Computed values

1. reaction SiH3CH3* → CH3* + SiH3* on Ni/Si-terminated NiSi(111) precovered with 5.2 CH3 per nm², supercell area of 1.16 nm²: optB88-vdW//rev-vdW-DF2 (remark: not checked against measurements) reaction energy (each species adsorbed separately) 0.54 eV
2. amorphous indium gallium zinc oxide with an atomic ratio of In:Ga:Zn = 3:2:1, O atom (of a hydroxyl; neighbours Ga at 1.88 Å (which has 4 O), Zn at 2.07 Å (5 O); H at 0.969 Å; 0.97 Å from the defect) at interstitial H (charge +1; as a hydroxyl; nearest metals Ga at 2.4 Å, Zn at 2.5 Å, Ga at 2.8 Å, Zn at 2.9 Å and Ga at 3.1 Å): r²SCAN with half a core hole (remark: such values missed their lab check; a learned potential made the glass) shift of the onset of the O K-edge absorption (relative to the same atom without the defect) 1.59 eV, shift of the centroid of the O K-edge absorption (relative to the same atom without the defect) 0.82 eV
3. C interstitial near the nitrided SiO2/4H-SiC interface on the polar faces, 5.5 Å into the amorphous SiO2 from interface 1, the Si face, (0001), of 4H-SiC against nitrided SiO2, bonded to 1 O + 1 Si at charge +2, bonded to 1 O + 2 Si at charge -1, Fermi level at the VBM of 4H-SiC, against graphite: HISS (remark: one site in one model; not checked against measurements) formation energy (charge +1) 3.56 eV
4. zinc-blende GaAs (F-43m), vacancy of Ga next to interstitial H, net spin 1 μB at charge -1 and 0 μB at charge -2: r2SCAN (remark: this method missed its lab check) transition level above valence band (-1/-2) 0.34 eV, transition level below conduction band (-1/-2) 0.62 eV
5. reaction Cu(iPr-amd)* + H* → Cu* + HiPr-amd* on Al/Cu-terminated θ-CuAl2(101), HiPr-amd: N,N'-diisopropylacetamidine, iPr-amd: N,N'-diisopropylacetamidinate: rev-vdW-DF2 Cu-N distance in the transition state (breaking bond) 2.15 Å, N-H distance in the transition state (forming bond) 1.46 Å, magnitude of the transition state's imaginary frequency (rigid slab) 1175 cm-1, net Bader charge on the adsorbate in the transition state -1.33 e, zero-point correction to the forward barrier -0.06 eV
6. Mo at the Ru(0001)/bilayer graphene coincidence interface, 1 solute per 0.82 nm², 13:16 surface-cell coincidence, twist 13.9°, graphene strain -1% and -1%: rev-vdW-DF2 (remark: the same calculation in r2SCAN missed its lab check; an idealized interface, with no sites tried inside the graphene) Rice-Wang change in the work of separation per solute atom (negative if embrittling) (solute on the graphene fracture surface) 6.94 eV
7. gaseous MgH(NHMe), name: hydrido(methylamido)magnesium: binary-encounter-Bethe (BEB) theory on G0W0 levels//ωB97X-D3(BJ) (remark: this method missed its lab check) peak total electron-impact ionization cross section 9.54 Å²
8. YAl3N4 (Cm), gold-for-yttrium substitution, ordered alloy: DD-RSH-CAM highest stable charge 2 e, lowest stable charge -2 e
9. gas-phase silylation Hf(N(CH3)2)3Cp + SiH4 → Hf(N(CH3)2)2(SiH3)Cp + HN(CH3)2: r²SCAN-D4//ωB97X-D3(BJ) (remark: not checked against measurements) reaction enthalpy at 298 K 73.9 kJ/mol
10. amorphous Ga-Zn oxide (Ga:Zn = 5:1), Zn atom (bonded to 4 O; 2.54 Å from the defect) at an O vacancy (charge 0; the missing O was bonded to 2 Ga and 1 Zn; nearest metals Ga at 1.2 Å, Ga at 1.6 Å, Zn at 2.5 Å, Ga at 3.1 Å and Ga at 3.3 Å): HSE06 on r²SCAN geometries (remark: such values missed their lab check; a learned potential made the glass) quadrupole coupling C_Q of ⁶⁷Zn 36.6 MHz
11. the reaction Ti(N(CH3)2)3(Cp)* → Ti(CH3NCH2)(N(CH3)2)2(Cp)* + H* on Si-terminated C49-TiSi2(021) (axes a < c < b): rev-vdW-DF2 (remark: this method missed its lab check) activation barrier from the adsorbed reactant 0.89 eV, energy of the transition state relative to the gas-phase reactant -0.34 eV
12. Pca2_1 Hf0.5Zr0.5O2(111) ferroelectric capacitor with Ir(111) electrodes under short-circuit boundary conditions, 6 cation planes thick, ordered alloy, fcc Ir strained to fit the film, abrupt single-domain model, polarization counted from cubic fluorite, with 1/2 H added for each outermost cation at its top interface, polarized away from the top interface, at the interface that the polarization points toward: r²SCAN+rVV10 (remark: not checked against measurements) areal density of contacts from the film's Hf to the electrode's Ir 13.3 per nm², shortest length of contacts from the film's Hf to the electrode's Ir 2.96 Å, mean length of contacts from the film's Hf to the electrode's Ir 3.28 Å
13. substitutional O on the N site near the interface of Al2O3 on GaN(0001), interface 1 (Al2O3 on Ga-polar GaN(0001)), 4.1 Å into the GaN: r2SCAN (remark: one site in one model; shallow levels aren't counted) stable charge across the gap of GaN 1 e
14. breaking of the Zr-O bond in a cluster model of ZrO2, Zr(OH)3-OZr(OH)3, on reaction with H2PO4⁻ in the aqueous phase, plus 3 explicit H2O, etchant conc. 1 M, route beginning with attachment of the incoming group to the metal: r²SCAN-D4/SMD//B3LYP-D4 (remark: this method missed its lab check; the change with temperature is unreliable; the metal has fewer neighbors than in many solids, so may react far more easily than its film; the metal may hold too few waters; ωB97M-V's barriers on metals are below measured ones; forms with a further bridge, which can be much lower, were left out) log10 of the Eyring rate per bond in s⁻¹ (80 °C, 1 mol/L of etchant) 6.7
15. wurtzite beryllium oxide, boron-for-beryllium substitution, N↑ − N↓ equivalent to 1 μB at q = -2 and 0 μB at q = -3, higher-lying local minimum at q = -2: DD-r²SCAN (remark: one charge is never the lowest (negative U)) mass-weighted displacement ΔQ between the charge states (-2/-3) 4.30 amu^½ Å, largest displacement of an atom between the charge states (-2/-3) 0.75 Å
16. w-aluminum nitride, native nitrogen interstitial adjacent to a boron-for-aluminum substitution, q = +1, S = 1, approx. Cs point group: PBEsol on HSE06 geometries (remark: such values missed their lab check; the ground state is unsure; not corrected for spin contamination; values under 150 MHz may be the supercell's) zero-field splitting D (spin-spin part only) 14182 MHz, size of the zero-field splitting E (spin-spin part only) 112 MHz
17. tantalum nitride (P-6m2), substrate-free layer, 1.3 nm thick, parallel to the (0001) plane, 9 atomic layers, Ta-terminated on both sides, ordered O adlayer of 6.7 atoms/nm² on the top surface, T = 300 K, transport along [11-20]: r2SCAN (remark: not checked against measurements; a slightly lower magnetic state may exist) ballistic conductance per width 8.04 G₀/nm, ballistic conductance per cross-sectional area 0.480 ×10¹⁵ S/m², ratio to the bulk's ballistic conductance per area 13.4, ratio to the bulk's conductivity (at the same constant relaxation time) 12.5
18. HfZrO4 (Pc), N on O's site next to N on O's site, polar orthorhombic phase, Hf and Zr in alternate (001) planes, charge -1, spin 1/2, on the O site with 2 Hf and 1 Zr at a mean 2.11 Å and the O site with 2 Hf and 2 Zr at a mean 2.19 Å, about C1 symmetry, nucleus: O with 2 Zr at 2.02 to 2.22 Å and 1 Hf at 2.11 Å, 2.86 Å from the atom with the most spin: r²SCAN on HSE06 geometries (remark: this charge is never the stable one; in a test radical the isotropic part was over 25% off the all-electron value) isotropic ¹⁷O hyperfine coupling a -10.1 MHz, axial ¹⁷O hyperfine coupling b (A∥ = a + 2b) -3.94 MHz
19. decomposition of surface-bound Co(CH2CHCH2)(CO)3 to surface-bound Co(CH2CHCH)(CO)3 and H on Si-terminated CoSi2(111) bearing an H precoverage of 8.1 per nm², supercell area of 1.49 nm²: harmonic transition-state theory on optB88-vdW//rev-vdW-DF2 (remark: the same calculation in rev-vdW-DF2 missed its lab check on clean surfaces' barriers; the layer has a lower arrangement that the search missed; the barrier may be far too high, as the path may not begin at the reactant's lowest pose; may be too fast, as any rise to the separated fragments isn't counted) log10 of the forward rate constant in s⁻¹ (200 °C) 2.8, log10 of the forward rate constant in s⁻¹ (300 °C) 4.8, log10 of the forward rate constant in s⁻¹ (400 °C) 6.1
20. Al7BN8 (Cm), carbon-for-boron substitution, ordered alloy: HSE06 distance from the C atom to its nearest neighbour, N (charge -2) 1.52 Å, displacement of the C atom from the lattice site (charge -2) 0.93 Å
21. sigma-9 (221)[1-10] symmetric tilt grain boundary in bcc Mo containing Pd, most compressed Mo substitutional site, solute coverage 1/0.89 nm⁻²: r2SCAN (remark: this method missed its lab check) segregation energy from a substitutional site in bulk Mo (negative if bound) -1.51 eV
22. cubic yttria, zirconium-for-yttrium substitution, Y site with 6 O ligands, mean bond length 2.28 Å, net spin moment 1 μB when the charge is 0 and 0 μB when it is -1, metastable geometry at charge 0: r2SCAN (remark: such barriers missed their lab check, and real ones can be far lower) classical capture barrier from the configuration-coordinate curves (electron capture at charge 0) 0.17 eV
23. bare TiN(100) surface, N atom (in C4H13N2Si; bonded to 2 C and Si, and to Ti of the surface) of the adsorbed product of the step SiH(NMe2)3 → SiH(NMe2)2* + NMe2*, adsorbed at a surface density of 0.86 × 10¹⁴ per cm²: r²SCAN+rVV10 (remark: the program warned about the relaxation's electronic state; the product may have lower forms) bond length N-C 1.47 Å, bond length N-Si 1.90 Å, bond length N-Ti (to the surface) 2.29 Å, height above the adsorbate-free surface's top heavy atom 2.2 Å
24. aqueous-phase reaction SiH3-SiH3 + NH2O⁻ (Si–Si cleavage, Si cluster model), 1 M etchant, 3 more waters treated explicitly, associative channel: PBE0-D3(BJ)/SMD//B3LYP-D4 (remark: this method missed its lab check; in ωB97M-V/SMD it lies below a neighboring minimum, so is no barrier from that side; the vibrations don't confirm a saddle) Gibbs energy of the second transition state relative to the separated reactants (Si-O forms and Si-Si breaks, 25 °C) 48.4 kJ/mol